Simulation summary

Ca2 S4 Zr1 (Pnma) / r²SCAN+rVV10 / G-modulus: 35 GPa / E: 88 GPa